Crystal & Space group & System & Theory & Remark & Result \\
\hline
gas-phase reaction e + Os(OH)$_3$ → OH⁺ + Os(OH)$_2$ + 2e & - & - & CCSD(T)//ωB97X-D3(BJ) & not checked against measurements; includes a large, rough spin-orbit shift; a ground state's spin is unsure & E$_{th}$ (thermochemical, 0 K) 16.37 eV \\
Ni-for-Se substitution in a freestanding monolayer of InSe & - & - & r2SCAN+rVV10 + SOC & the same atoms are lower as another defect; such values missed their lab check & ε(0/+1) − E$_v$ -0.07 eV; E$_c$ − ε(0/+1) 2.12 eV; (+1/0) charge transition level relative to the vacuum level -6.31 eV; ε(-1/0) − E$_v$ 2.02 eV; E$_c$ − ε(-1/0) 0.03 eV; (0/-1) charge transition level relative to the vacuum level -4.22 eV \\
H_i in a-In-Ga-O (In:Ga = 1:1) & - & sample average, E$_F$ set to the CBM, μ = ½E(H$_2$) & HSE06 (relaxed in HSE06) & a learned potential made the glass; the activation energy is too high, to judge by measurements & formation energy of the most stable site plus percolation barrier for migration, charge +1 0.40 eV \\
IrF$_3$* → IrF$_2$* + F* on Ir(111) & - & - & r2SCAN+rVV10//rev-vdW-DF2 & this method puts whole depositions too far uphill & reaction energy for separately adsorbed reactants and products 0.44 eV \\
am-InGaZnO$_4$ with a surface OH concentration of 6.9 per nm² & - & Ga atom (in C2H6GaO; bonded to C and O, and to 2 O of the surface) of the adsorbed product of the step O-GaEt2* + H2O → O-GaEt(OH)* + C2H6 (earlier: GaEt3 binds at O-H and loses Et as C2H6), at a coverage of 0.86/nm² & PBEsol ΔSCF on r2SCAN+rVV10 geometries & its lab check passed, but had no case like this; one small patch, and a learned potential made the glass; the surface is metastable, as it has a lower form; the product may have lower forms & ΔE$_B$(Ga 2p3/2) relative to the substrate line 0.66 eV \\
gas-phase dissociative electron attachment e⁻ + GaMeI2 → GaMeI + I⁻ & - & - & ωB97M-V//ωB97X-D3(BJ) & not checked against measurements & E$_{th}$ (thermochemical, 0 K) 0.07 eV \\
amorphous In-Zn oxide (In:Zn = 1:2) & - & Zn atom (neighbours O at 1.92, 1.96, 1.96 and 2.07 Å; H at 1.79 Å; nearest metal Zn at 2.93 Å; 1.79 Å from the defect) at interstitial H (charge 0; as H on metal; nearest metals Zn at 1.7 Å, Zn at 1.8 Å, In at 2.3 Å, In at 2.7 Å and Zn at 3.5 Å) & LAK on r2SCAN geometries & a learned potential made the glass; the isotropic part lacks core polarization; this form is never the stable one in HSE06 & isotropic HFCC of ⁶⁷Zn -41.9 MHz; ⁶⁷Zn hyperfine coupling A$_{xx}$ (smallest-magnitude principal value) -29.2 MHz; intermediate-magnitude ⁶⁷Zn A-tensor principal component -40.9 MHz; principal ⁶⁷Zn hyperfine coupling constant of largest magnitude -55.6 MHz \\
CH$_3$C(CH$_2$)NH$_2$(ads) → CH$_3$C(CH)NH$_2$(ads) + H(ads) on Si-terminated CoSi$_2$(111) & - & - & rev-vdW-DF2 & not checked against measurements & reaction energy for separately adsorbed reactants and products -0.09 eV \\
polar orthorhombic (Pca21) Hf0.5Zr0.5O2 with Mg on 3.12% of the cation sites and compensating vacancies on 1.56% of the O sites & - & (111) film at +2% biaxial strain, one quasi-random Zr16Hf15MgO63 cell & LDA & not checked against measurements & mean static dielectric constant at fixed strain 25.7; ε$_⊥$ (static, normal to the film plane, fixed strain) 25.6; ⟨ε$_∞$⟩ 5.25; static relative permittivity ε$_r$ along the long axis a at constant strain 21.5; ε$_{22}$^S (static) 27.9; polar-axis (c) static dielectric constant, strain-clamped 27.7 \\
gaseous GaBrI & - & name: bromoiodogallium & CCSD(T)//ωB97X-D3(BJ) & not checked against measurements & vertical ionization energy 8.43 eV; IE_ad 7.55 eV; electron affinity E(optimized neutral) − E(optimized anion) 3.18 eV \\
pair of neutral S and La atoms in vacuum & - & lowest-energy spin-unrestricted solution found & scalar-relativistic CCSD(T) & unlike r2SCAN's & net number of unpaired spins at a separation of 1.1 Å 1 \\
amorphous SiO$_2$ film surface with an areal OH density of 4.1/nm² & - & reaction O-[C6H15Si]* + MoCl5 → O-MoCl4* + [C6H15Si]Cl at a full inhibitor layer of butyl(dimethylamino)dimethylsilane (bound by SiMe2(nBu)(NMe2) + H* → SiC6H15* + C2H7N; 2.1 per nm²), simulation cell cross-section 1.45 nm² & optB88-vdW//r2SCAN+rVV10 & not checked against measurements; an unconfirmed saddle; one patch of a glass that a learned potential made; the slab has a lower form & apparent activation energy relative to the separated reactants 1.47 eV; E$_a$ from the adsorbed state 2.35 eV \\
beta-Si3N4 & P63/m & Ge on Si's site next to interstitial O, charge -1, spin 1/2, about C1 symmetry, nucleus: Si with 1 O at 1.76 Å and 4 N at 1.77 to 1.90 Å, 1.76 Å from the atom with the most spin & HSE & this charge is never the stable one & Voronoi spin population of the atom -0.011 electrons; spin-up minus spin-down s occupation in the atom's PAW sphere -0.003 electrons; p-projected spin magnetization within the atom's PAW sphere -0.007 electrons; atomic d spin population ρ$_d$ (PAW sphere) -0.001 electrons \\
clean Cu(111) surface & - & Cl atom (in C2H6ClSi; bonded to Si, and to Cu of the surface) of reacted SiMe2Cl2 (split into C2H6ClSi (on Cu) and Cl (on Cu)), at a coverage of 1.14/nm² & r2SCAN+rVV10 & other products may be lower & Cl–Si bond length 2.18 Å; d(Cl–Cu_surf) 2.54 Å; vertical position with respect to the top non-H surface atom prior to adsorption 2.6 Å \\
LuNiSi2 & Cmcm & r2SCAN structure, axes a < c < b & HSE06 + Boltzmann transport with a constant mean free path & the same calculation in r2SCAN missed its lab check; a component's sign depends on the scattering that is assumed & ordinary Hall coefficient for B ∥ a and ω$_{cτ}$ ≪ 1 at 295 K (R$_H$ < 0 for electrons) 4.21 ×10⁻¹⁰ m³/C; ordinary R$_H$ (B ∥ b, B → 0, 295 K) 0.907 ×10⁻¹⁰ m³/C; normal Hall coefficient at 295 K in a weak magnetic field parallel to c (negative for n-type conduction) 0.378 ×10⁻¹⁰ m³/C; direction-averaged initial slope dρ_H/dB of the ordinary Hall resistivity at 295 K (negative if electron-like) 1.83 ×10⁻¹⁰ m³/C \\
loss of H⁺ from [FeF$_2$(H$_2$O)$_4$]⁺ to give [FeF$_2$(OH)(H$_2$O)$_3$] in water & - & - & r2SCAN-D4/SMD//B3LYP-D4 with 12 explicit outer waters & the same calculation in ωB97M-V/SMD missed its lab check; the method's mean absolute error on like measurements is 2.6 log units & negative base-10 logarithm of the acid dissociation constant at 25 °C 2.5 \\
amorphous In-Ga-Zn oxide (In:Ga:Zn = 3:1:2) & - & In atom (neighbours O at 2.07, 2.12, 2.15, 2.23 and 2.28 Å; nearest metal In at 3.28 Å; 3.01 Å from the defect) at an O vacancy (charge +2; the missing O was bonded to 3 In and 1 Zn; nearest metals Zn at 1.9 Å, In at 1.9 Å, In at 2.6 Å, In at 2.9 Å and In at 3.0 Å) & r2SCAN ΔSCF & not checked against measurements; a learned potential made the glass; without the cell's charged background, about 0.2 eV higher per unit of positive charge & ΔE$_B$(In 3d) with respect to the pristine-film In average 0.47 eV \\
hexagonal wurtzite Al$_{0.67}$Sc$_{0.33}$N(0001) slab between the Ti-terminated (111) surfaces of two TiN electrodes shorted together & - & 8 cation planes thick, ordered alloy with zigzag chains of the rarer cation, rock-salt TiN strained to fit the film, abrupt single-domain model, with 2/3 N added for each outermost cation at its top interface, polarized away from the top interface & PBEsol on r2SCAN+rVV10 geometries & not checked against measurements; the electrode is strained by up to 5.6%; an electrode reconstructed & n-type Schottky barrier shift at the top interface with respect to the stoichiometric case 1.05 eV \\
gas-phase reaction SnH3(hmds) → SnH2 + SiMe3(NHSiMe3) & - & hmds: bis(trimethylsilyl)amido & transition-state theory on PBE0-D3(BJ) & not checked against measurements & base-10 logarithm of the high-pressure limiting rate constant (in s⁻¹) at 200 °C -7.7; base-10 logarithm of the high-pressure limiting rate constant (in s⁻¹) at 300 °C -4.1; base-10 logarithm of the high-pressure limiting rate constant (in s⁻¹) at 400 °C -1.5 \\
tetragonal polymorph of ZrO$_2$ (P42/nmc) with 12.5% of its cation sites taken by Y and 12.5% by Ta & - & fully relaxed Zr$_{24}$Y$_4$Ta$_4$O$_{64}$ supercell, one special quasi-random structure & r2SCAN+rVV10 & not checked against measurements & ⟨ε$_∞$⟩ 5.01 \\
gaseous Nb(SH)5 & - & name: pentakis(sulfanyl)niobium & ωB97M-V without VV10//ωB97X-D3(BJ) & - & electric dipole moment 1.17 D \\
clean Co(0001) surface & - & reaction Ru(tmm)(CO)3 → Ru(tmm)(CO)2* + CO* (Ru(tmm)(CO)3 = tricarbonyl(trimethylenemethane)ruthenium) at a full inhibitor layer of acetic acid (bound by AcOH → C2H3O2* + ½ H2; 6.8 per nm²), less one molecule per cell,, simulation cell cross-section 1.47 nm² & r2SCAN+rVV10 & not checked against measurements; a spectator ligand has slipped on or left its metal; other bonds change too; the inhibitors move aside, over an unknown barrier & E(adsorbed products) − E(separated reactants) 0.86 eV \\
cubic CdTe(110) surface & F$\bar{4}$3m, cubic & 18.5 Å thick slab, relaxed (1×1) surface cell, cleaved between planes 2.32 Å apart, both surfaces terminated by Cd and Te, Cd atom 2.41 Å below the topmost atom & r²SCAN & - & outward displacement from the ideal bulk position 0.12 Å; in-plane displacement from the bulk position 0.03 Å; q$_{Bader}$ 0.59 e; nearest Cd–Te separation 2.812 Å \\
lone HCl molecule on substrate-free graphene with a C6 ring vacancy whose 6 perimeter carbon sites are occupied by oxygen & - & at the penetration transition state & r2SCAN+rVV10 & - & Cl-H bond length in the molecule 1.279 Å; pore expansion (mean in-plane displacement of the nearest atoms away from the guest) 0.03 Å; displacement of the most displaced sheet atom 0.03 Å; membrane deformation energy 0.05 eV; magnetic moment from the integrated net spin density 0.00 μB \\
gaseous WH2F⁻ & - & quintet, anion of: fluorodihydridotungsten & ωB97X-D3(BJ) & - & harmonic frequency ω_1 (of 6 modes, lowest first) 268 cm-1; harmonic frequency ω_2 (of 6 modes, lowest first) 300 cm-1; harmonic frequency ω_3 (of 6 modes, lowest first) 482 cm-1; harmonic frequency ω_4 (of 6 modes, lowest first) 640 cm-1; harmonic frequency ω_5 (of 6 modes, lowest first) 1656 cm-1; harmonic frequency ω_6 (of 6 modes, lowest first) 1722 cm-1 \\
clean Mo(110) surface & - & O atom (in C10H14CuO4; bonded to C, and to 2 Mo of the surface; O-C 1.32 Å, O-surface Mo 2.17 to 2.22 Å) of the adsorbed product of the step Cu(acac)2 → Cu(acac)* + acac*, at a coverage of 0.89/nm² & r2SCAN on r2SCAN+rVV10 geometries & the product may have lower forms & ground-state q$_{Bader}$(O) -1.26 e; O Bader charge (core-hole state, incl. hole charge) -0.79 e; screening electrons gained by the adsorbate with the core hole (Bader count, which overstates charge transfer) 0.65 \\
amorphous In-Ga-Zn-O (In:Ga:Zn = 1:1:2) & - & Zn atom (bonded to 3 O at 1.85 to 1.99 Å), defect-free, melt-quenched sample 2 & r2SCAN with semicore states & such values missed their lab check; a learned potential made the glass & ⁶⁷Zn quadrupolar coupling constant C_Q 54.8 MHz \\
bare Au(111) surface & - & ordered monolayer of the thiol C12H10S (R-SH → RS* + ½ H2, R = biphenyl-4-yl), packing density 4.58 molecules/nm², 2 per supercell & BEEF-vdW on rev-vdW-DF2 geometries & not checked against measurements; without the metal adatoms that real thiolates bind; without the herringbone reconstruction & energy of reaction per attached molecule starting from the unfunctionalised substrate and the gas (negative if downhill) -0.29 eV \\
zinc replacing silicon at a (112)[1$\bar{1}$0] symmetrical tilt boundary in C11b MoSi$_2$ & - & areal solute density 1.22 atoms/nm² & GGA-PBEsol & not checked against measurements & segregation energy at the most favourable site relative to the corresponding bulk MoSi$_2$ site, negative if bound -0.25 eV \\
outward diffusion of N at the Al/Sc-terminated Al3Sc(111) surface & - & 1.1 N atoms/nm², from its most stable site 2.15 to 4.3 Å deep to that up to 2.15 Å deep & BEEF-vdW on rescaled rev-vdW-DF2 geometries & not checked against measurements & overall energy barrier without zero-point correction 1.03 eV \\
the aqueous cleavage of the Sn-O bond of Sn(OH)3-OZn(OH)(H2O)2 (a cluster model of an oxide of In, Ga, Zn or Sn, such as IGZO or ITO) by OH⁻ & - & 3 further explicit waters, etchant at 1 mol/L, hydrolysis & r2SCAN-D4/SMD//B3LYP-D4 & this method missed its lab check; the change with temperature is unreliable; the metal has fewer neighbors than in many solids, so may react far more easily than its film; the metal may hold too few waters; ωB97M-V's barriers on metals are below measured ones; forms with a further bridge, which can be much lower, were left out & log10 of the per-bond transition state theory rate in s⁻¹ at 80 °C in 1 M etchant 4.6 \\
α-Al2O3 & R-3c & interstitial N, charge +1, spin 1, about C1 symmetry, nucleus: Al with 5 O at 1.78 to 2.00 Å and 1 N at 1.90 Å, 1.9 Å from the atom with the most spin & PBEsol on HSE06 geometries & a lower, rearranged state exists; the ground state is unsure & Voronoi spin population of the atom 0.033 electrons \\